Simulation summary

crystal; space group; case; functional; remark; result
orthorhombic iridium monosilicide (IrSi); #62; N(i) migration, highest TS for [010] diffusion, N–Si coordination number 2; r2SCAN; -; "shortest N-Si interatomic distance 1.68 Å; N offset from the nearest ideal Si position 1.35 Å; jump length λ of the nitrogen atom 1.68 Å"
interstitial N at the (112)[1-10] symmetric tilt grain boundary in C11b MoSi2; -; 4.89 solute atoms per nm²; r2SCAN; the solute changed the boundary's structure; "d_min(N-Si) 1.71 Å; net Bader charge of the N solute atom -2.34 e; segregation-induced normal expansion of the grain boundary, relative to the undecorated boundary 0.68 Å"
orthorhombic titanium monosilicide (TiSi); #62; nitrogen trapped by the titanium vacancy, 2 Si and 3 Ti around the nitrogen atom; r2SCAN; -; "shortest N-Si interatomic distance 1.90 Å; shortest N-Ti interatomic distance 2.05 Å; off-center displacement of N from the vacancy at the nearest ideal Ti site 1.60 Å"
C54 TiSi2 (011) twin boundary with interstitial nitrogen; -; 0.88 solute atoms per nm², axes named a < b < c; r2SCAN; -; "d_min(N-Si) 1.72 Å; d_min(N-Ti) 1.91 Å; net Bader charge of the N solute atom -2.19 e; segregation-induced normal expansion of the grain boundary, relative to the undecorated boundary 0.05 Å"